compound & symmetry & functional & minimum first-shell coordination distance d$_{min}$ of Rb [angstrom] & maximum distance from Rb to its first-shell neighbors [angstrom] \\
\hline
RbAlPBr & Cc & PBEsol & 3.492 & 3.845 \\